crystal & case & functional & remark & isotropic HFCC of ⁷Li [MHz] & dipolar HFCC A_dip of ⁷Li (A∥ = A_iso + 2A_dip) [MHz] & CQ(⁷Li) [MHz] & atomic spin population (Voronoi partitioning) [electrons] \\
\hline
monoclinic HfO₂ & pair made of substitutional yttrium on the hafnium site and lithium in an interstitial position, charge +1, spin 1/2, about C1 symmetry, nucleus: Li with 5 O at 1.80 to 2.19 Å and 3 Hf at 2.43 to 2.81 Å, part of the defect, 5.15 Å from the atom with the most spin & DD-PBE0 on HSE06 geometries & a lower, rearranged state exists & -0.03 & 0.20 & 0.23 & 0.000 \\